## β-Si3N4(0001) surface with 6.0 OH groups and 6.0 NH groups per nm², etch step (*N)2SiF2 + HF(g) + NH3(g) → (*N)SiF3 + *NH + NH3(g) (HF breaking the Si-N back bond, with NH3 as the proton's relay; once the site has reacted with 1 HF; the site also has a dative bond to *NH2), in-plane cell area of 1.50 nm²
r2SCAN+rVV10 results
remark: the surface is metastable, as it has a lower form
equilibrium length of the product's new Si-F bond: 1.68 Å
equilibrium length of the product's new N-H bond: 1.01 Å

## α-quartz silica in P3221, missing silicon atom, total spin moment of 0 μB in the 0 charge state and 1 μB in the -1 charge state, with a metastable structure in the 0 charge state
DD-r2SCAN results
remark: may be a broken-symmetry spin state; one charge is never the lowest (negative U); such values missed their lab check
lattice relaxation energy in charge state 0, starting from the relaxed structure of charge state -1: 2.44 eV
lattice relaxation energy in charge state -1, starting from the relaxed structure of charge state 0: 1.84 eV

## bare WZ ZnO (10-10) surface, etch step PF3(g) → F (on 2 Zn) + PF2 (on 1 O and 1 Zn) (PF3 breaking its P-F bond), in-plane cell area of 1.34 nm²
HSE06-D3(BJ)//r2SCAN+rVV10 results
remark: the saddle covers only a later part of the step
computed thin-slab bandgap (transition state, surface states included): 2.56 eV

## transition state of the gas-phase reaction Hf(CH3)2Cp2 + cyclo[NHSiH2NHSiH2] → Hf(cyclo[NSiH2NHSiH2])(CH3)Cp2 + CH4, singlet path; second reactant: a molecular model of a silazane ring of two Si; surface modeled: silicon nitride
ωB97X-D3(BJ) results
interatomic distance R(H-C) of the incipient bond: 1.45 Å
BO_Mayer(H–C) of the forming bond: 0.42